LDA gives cadmium replacing vanadium in tetragonal scheelite BiVO4 (sublattice concentration 1/4) a total magnetization of the cell of 0.921 μ_B and a maximum local spin moment of 0.208 μ_B. TASK predicts that TmAu2 in #139 has a magnetic moment of 0.53 μB/atom. r²SCAN predicts that Ca3InN3 in #63 has a m_e* of 0.22 m_e. r2SCAN+rVV10 gives nitrogen replacing sulfur (next to 4 Sc and 2 Sn) in Sc2SnS4 in #123 (6.25% N doping) a N(E) within ~0.4 eV of E_F of 0.265 states/eV per atom. PET-OMat-S (machine-learned potential) predicts that FeCo3Ni2 in #12 has a volume per atom of 11.0 Å^3/atom. HSE predicts that Sn substituting for Ta in TiTa2Mo in Immm (1 in 18) (remark: doubtful: it includes the strain energy of another functional's geometry) has a substitution energy of -0.38 eV. HSE12 predicts that KBr3 in #2 has a calculated electronic band gap of 2.55 eV. GGA-PBEsol gives LaRh6Sn4 in #187 a bulk elastic modulus of 163 GPa. SG4 predicts that the neutral silicon vacancy (site 3 of 10) in GeSi13C2 in #8 (32 atoms per supercell) has a N(E) within ~0.4 eV of E_F of 0.165 states/eV per atom. AM05 gives a neutral Ti-on-Al antisite in Ti3Cu2Al in P4/mmm (24-atom cell, from the pure elements) (remark: doubtful: it includes the strain energy of another functional's geometry) a defect formation enthalpy ΔH_f of 0.89 eV. HSE gives the (100) surface of SrTe3 in P-421m (11.6 Å film) an IP of 5.57 eV. rVV10 predicts that Li2OsCl6 in #148 has a minimum optical phonon frequency ω_min at the Γ point (imaginary modes negative) of 89.99 cm-1. HSE predicts that the neutral selenium vacancy (3-fold site) in Ga2Se3 in #109 (40 atoms per supercell) has a calculated widest gap in the density of states around E_F of 2.371 eV and a calculated occupied-unoccupied gap of 2.371 eV. Measurements on undoped Ga2Se3 (phase not stated) find a band gap of 1.9 eV. HISS gives Ag substituting for Cd (site 2 of 2) in MgCdSe2 in Cm (1 in 8) a calculated widest gap in the density of states around E_F of 2.028 eV, a calculated occupied-unoccupied gap of 0.561 eV, a total magnetization of the cell of 1 μ_B and a maximum local spin moment of 0.248 μ_B. GGA-PBEsol gives gallium replacing iron in a sheet of Fe2NiTe2 (sublattice concentration 1/8) a lattice parameter along the a axis of 4.598 Å, a unit-cell parameter b of 5.975 Å, a vertical distance between the top and bottom atoms of 3.810 Å, a mean shortest interatomic distance from the doping site of 2.363 Å and a relative change in area per atom of 1.698 %. PET-MAD-S 1.6+D3(BJ) (machine-learned potential) gives an ultrathin sheet of Hf2ZrSnS8 in #12 (1 layer thick) a formation energy from the elements of -1.48 eV/atom. GGA-PBEsol predicts that Ti6In2O(10-10) in #164 (10.2 Å thin film) has an E_surf of 1.79 J/m^2. GGA-PBEsol predicts that Hf4C3N in #123 has a N(E) within ~0.2 eV of E_F of 0.185 states/eV per atom, a Hill shear modulus of 201.2 GPa, a VRH Young's modulus of 479.0 GPa, a C11 of 516.6 GPa, a C12 of 148.8 GPa and a C13 of 110.1 GPa. GGA-PBEsol predicts that TaNb2Co9 in #123 has a N(E) within ~0.4 eV of E_F of 1.085 states/eV per atom. r2SCAN-L predicts that CsBeF3(100) in #19 (9.6 Å thin film) has a calculated direct gap E_g,dir of 6.322 eV. r²SCAN gives the neutral gallium vacancy (3-fold site) in Ga2Al4N3P3 in #8 (24 atoms per supercell) (remark: doubtful: the result may have an error that comes from the set-up or the analysis) an average outward relaxation of the first-neighbor shell around the defect of 0.344 Å. HSE predicts that a neutral interstitial hydrogen atom in Co8Ni in #139 (Ni-rich case, periodic cell with 27 atoms) (remark: doubtful: it includes the strain energy of another functional's geometry) has a defect formation enthalpy ΔH_f of 0.43 eV. LDA predicts that the neutral silver vacancy in Mg5AgZn2 in #69 (32 atoms per supercell) has a N(E) within ~0.4 eV of E_F of 0.330 states/eV per atom. LDA predicts that neutral interstitial aluminum in MgPtAl in #62 (24 atoms per supercell) has a N(E) within ~0.4 eV of E_F of 0.323 states/eV per atom. r2SCAN+SOC gives Al substituting for Si (site 1 of 2) in Ge3Si2 in I-4m2 (1 in 20) (remark: doubtful: it includes the strain energy of another functional's geometry) a substitution energy of 0.41 eV. GGA-PBEsol gives FrLiPo in #129 a calculated direct gap E_g,dir of 1.277 eV. DD-RSH-CAM gives Lu2TiSiO7 in Cm a calculated widest gap in the density of states around E_F of 8.037 eV and a calculated occupied-unoccupied gap of 8.037 eV. GGA-PBEsol predicts that neutral antisite aluminum on the nickel sublattice (site 1 of 2) in Co2PtNi2Al5 in #99 (40-atom simulation cell, with respect to the elemental phases) (remark: doubtful) has a defect formation enthalpy ΔH_f of 2.05 eV. HISS+SOC gives Si substituting for S in 2H-TaS2 in P63/mmc (1 in 16) a N(E) within ~0.4 eV of E_F of 0.407 states/eV per atom. HISS predicts that an ultrathin sheet of GeSSe in #25 (3-layer slab) has a calculated direct gap E_g,dir of 1.080 eV. r²SCAN gives Mo2SiGe3(010) in #8 (6.5 Å thin film) a mean distance to the closest neighbouring atom of 2.560 Å, a z_max − z_min of the slab's atomic positions of 5.098 Å and a minimum atomic pair distance r_min of 2.497 Å. LDA predicts that Mn substituting for Rh in RhTeBr in P3m1 (1 in 9) (remark: doubtful: it includes the strain energy of another functional's geometry) has a substitution energy of 0.99 eV.